Simulation summary

Within r2SCAN, the (010) surface of VW3 (Cmmm) (11.1 Å film) is found to have a mean distance to the nearest neighbour of 2.654 Å, a distance between the film's outermost nuclei of 8.824 Å and a shortest distance between two atoms of 2.639 Å.
Within rVV10, a 2D slab of alpha-SnS (3 layers) is found to have a mean distance to the nearest neighbour of 2.658 Å, a height between the outermost atoms of 14.43 Å and a mean spacing of the layers of 5.757 Å.